Simulation summary

crystal	symmetry	system	functional	result	experimental value
hexagonal close-packed rhenium	-	at 4 GPa	PBEsol	elastic constant C13 256.0 GPa; elastic constant C33 741.1 GPa; elastic constant C44 176.4 GPa; Poisson's ratio (Hill average) 0.303; longitudinal speed of sound in a polycrystal 5.601 km/s; transverse speed of sound in a polycrystal 2.978 km/s	Re (P63/mmc) at ambient pressure: C33 682.7 GPa (single crystal, 298 K), longitudinal speed of sound 5.36 km/s (298 K); Re (hcp (A3), P63/mmc) at ambient pressure: Poisson's ratio 0.286; Re (hcp, P63/mmc) at ambient pressure: C44 168.5 GPa (single crystal, lowest temperature with data), transverse speed of sound 2930 m/s; Re (hexagonal, P63/mmc) at ambient pressure: C13 207.8 GPa (single crystal, 298 K)
IrCu	P4/mmm	-	PBEsol	elastic constant C13 228.9 GPa; elastic constant C33 271.0 GPa; elastic constant C44 122.8 GPa; Drude plasma energy (mean over directions) 7.524 eV; Drude plasma energy (in the basal plane) 8.051 eV; Drude plasma energy (along c) 6.338 eV	-